First-principles data

We ran LDA on TiIr2Ga (I4/mmm) and found that its DOS within ~0.2 eV of E_F is 0.253 states/eV per atom and its ⟨v_F⟩ is 7.409 10⁵ m/s.
When Mo2LaGe2C (P4/mmm, #123) is calculated with HSE06, the formation energy from the elements is -0.47 eV atom⁻¹.
We ran r2SCAN on MgMoCu2 (P4/mmm) and found that its DOS within ~0.2 eV of E_F is 0.426 states/eV per atom, its ⟨v_F⟩ is 5.722 10⁵ m/s, its orientationally averaged unscreened plasma frequency is 6.067 eV, its Drude plasma frequency for light polarized in the basal plane is 6.897 eV, its Drude plasma energy ħω_p along the c axis is 3.910 eV and its directionally averaged resistivity–mean free path product is 10.19 10⁻¹⁶ Ω m².
When K3HCl2 (P-3m1, #164) is calculated with HSE06+BSE, the binding energy of the lowest zero-momentum exciton is 1.640 eV, the E_X (lowest bright state) is 3.637 eV and the refractive index at λ = 589 nm from the Bethe–Salpeter equation is 1.792.
We ran HSE06 on Cr2FeS4 (C2/m, #12) and found that its theoretical energy gap is 0.00 eV.
When CaBi2S4 (C2/m) is calculated with SevenNet-0 (machine-learned potential), the bulk modulus K is 21 GPa.
When TiMo3Se2Te6 (P3m1) (-1% uniaxial strain along [1-100]) is calculated with rVV10 (remark: without LO-TO splitting), the highest phonon wavenumber at q = 0 (without LO–TO splitting) is 300 1/cm.
We ran r2SCAN on ordered Sc0.2In0.8N (I-4m2, #119) and found that its theoretical energy gap is 0.53 eV.